Simulation summary

Task: estimate the DD-PBE0 on HSE06 geometries result for the hafnium–carbon complex (Hf_Zr–C_O) in monoclinic zirconia (charge +1, spin 1/2, on the O site with 3 Zr at a mean 2.09 Å, about C1 symmetry, nucleus: O with 3 Zr at 2.05 to 2.15 Å, 2.75 Å from the atom with the most spin).
Answer: ¹⁷O A_iso -6.76 MHz, electron–nuclear dipolar coupling constant T for ¹⁷O (A∥ = A_iso + 2T) -3.85 MHz and site spin magnetisation (Voronoi-cell integration) 0.030 electrons

Task: estimate the r²SCAN on HSE06 geometries result for the vacancy–magnesium complex (V_O–Mg_Hf) in ferroelectric orthorhombic hafnium oxide (charge +1, spin 1/2, on the O site with 3 Hf at a mean 2.10 Å, about C1 symmetry, nucleus: O with 4 Hf at 2.14 to 2.21 Å, 2.69 Å from the atom with the most spin) (remark: this charge is never the stable one; the electron may be partly the host's own; in a test radical the isotropic part was over 25% off the all-electron value).
Answer: ¹⁷O A_iso -4.35 MHz and electron–nuclear dipolar coupling constant T for ¹⁷O (A∥ = A_iso + 2T) -4.95 MHz

Q: What does DD-PBE0 on HSE06 geometries give for substitutional Bi on the Al site in sapphire (Al2O3) (charge -1, spin 1/2, about C3 symmetry, nucleus: O with 3 Al at 1.80 to 1.91 Å, 2.6 Å from the atom with the most spin, mean of 3 alike)?
A: The ¹⁷O A_iso is -54.7 MHz, the electron–nuclear dipolar coupling constant T for ¹⁷O (A∥ = A_iso + 2T) is -7.25 MHz, the ¹⁷O quadrupole coupling constant is 3.10 MHz and the site spin magnetisation (Voronoi-cell integration) is 0.059 electrons.